First-principles data

OsTlOCl4, P dopant on an O site in a sheet, 1 in 4 by r²SCAN => density of electronic states g(E) within roughly 0.4 eV on either side of the Fermi level 0.436 states/eV per atom
Mn2Fe5(100) in P-1, no. 2, 8.7 Å film by r²SCAN => specific surface energy 2.36 J/m2